[ωB97M-V//ωB97X-D3(BJ)] gas-phase dissociative ionization e⁻ + TaCl(OEt) → TaCl⁺ + OEt + 2 e⁻ (remark: not checked against measurements; a ground state's spin is unsure; spin-contaminated; a structure keeps a stray imaginary mode): 0 K thermochemical threshold energy = 12.97 eV
[r2SCAN ΔSCF] a-InGaZnO (In:Ga:Zn = 3:1:2), O atom (of a hydroxyl; neighbours Zn at 2.08 Å (which has 5 O), In at 2.27 Å (6 O), In at 2.31 Å (4 O); H at 0.976 Å; 0.98 Å from the defect) at interstitial H (charge -1; as a hydroxyl; nearest metals Zn at 2.3 Å, In at 2.4 Å, In at 2.7 Å, In at 2.8 Å and In at 3.0 Å) (remark: a learned potential made the glass; metals trap two of the electrons, and in HSE06 such forms are almost never as stable as charge +1; includes a lasting rearrangement of the glass; without the cell's charged background, about 0.2 eV higher per unit of positive charge): O 1s XPS binding energy shift vs. the mean over O atoms in the defect-free film = 1.79 eV
[DFT (PBEsol)] interstitial O at the coincidence interface of Si-terminated CoSi2(111) with β-Si3N4(0001), 0.49 nm² of interface per solute atom, surface cell ratio 4:1, relative rotation 0°, residual Si3N4 strain -1.2% / -1.2% (remark: the same calculation in r2SCAN missed its lab check; an idealized interface, with no sites tried inside the Si3N4; the fracture surfaces are metastable; includes a transfer of charge that parted faces wouldn't have): solute-induced change in the work of separation per solute atom in the Rice-Wang model, solute on the Si3N4 side after fracture (negative = embrittling) = 1.99 eV
[r2SCAN meta-GGA] Cl on a Ni site at the Σ7 (321)[-111] symmetric tilt grain boundary of CsCl-structured NiAl, on the Ni site under the strongest compression, 1 solute/0.92 nm² (remark: not checked against measurements; the solute relaxes over 1 Å off that site): solute segregation energy, referenced to a substitutional site in bulk NiAl (negative values favour segregation) = -1.09 eV
[r2SCAN meta-GGA] a-InGaZnO (In:Ga:Zn = 1:2:1), In atom (neighbours O at 2.06, 2.14, 2.15, 2.18, 2.27 and 2.43 Å; nearest metal Zn at 3.11 Å; 4.31 Å from the defect) at an O vacancy (charge +1; the missing O was bonded to 3 Ga; nearest metals Ga at 1.7 Å, Ga at 2.7 Å, Ga at 3.2 Å, Zn at 3.3 Å and Zn at 3.4 Å) (remark: not checked against measurements; a learned potential made the glass; this method's Ga and In couplings were 30 to 70% too small in two measured radicals; the isotropic part lacks core polarization; this form is never the stable one in HSE06): isotropic hyperfine constant A_iso of ¹¹⁵In = 78.4 MHz, principal ¹¹⁵In hyperfine coupling constant of least magnitude = 77.6 MHz, second-strongest principal hyperfine coupling to the indium-115 nucleus = 78.3 MHz, largest-magnitude principal value of the ¹¹⁵In hyperfine tensor = 79.3 MHz
[rev-vdW-DF2] the reaction chd* → cyclo[CH2CHCHCHCHCH]* + H* on Si-terminated C49-TiSi2(021) (axes a < c < b), chd: 1,3-cyclohexadiene: TS C···H distance (bond cleavage) = 1.41 Å, magnitude of the imaginary frequency at the transition state in the rigid-slab approximation = 904 cm^-1, q_Bader(ads) at the TS = -0.80 e, E_ZPE(TS) − E_ZPE(IS) = -0.16 eV
[r2SCAN+rVV10] 3R-indium(II) selenide, interstitial ruthenium (remark: the spin is unsure; a lower state may be missing): N_unpaired (q = +1) = 1, N_unpaired (q = 0) = 0.0, N_unpaired (q = -1) = 1, μ_Ru in the PAW sphere at defect charge state q = +1 = 0.81 μ_B, μ_Ru in the PAW sphere at defect charge state q = -1 = 0.65 μ_B
[DFT (PBEsol)] CaF2-type cobalt disilicide, migration of the Ge(Si)–v(Si) pair, path: the lowest for long-range travel (remark: not checked against measurements): migration barrier = 1.71 eV